Calculated properties

Crystal; Symmetry; System; Functional; E_vac − E_VBM [eV]
HfSTe; P2/m, no. 10; freestanding sheet, layer number N = 1; HSE12; 5.05